Simulation summary

When Cs2KMoCl6 in No. 225 is calculated with r2SCAN+U+rVV10, the n(Cl 3p) per atom summed over filled states is 5.6 and the DOS-weighted average of E − E_VBM over occupied Cl 3p states is -2.04 eV.

We ran DFT (r2SCAN) on Er5Ir4Si10 in No. 127 and found that its mass per unit volume is 9.43 g/cm3.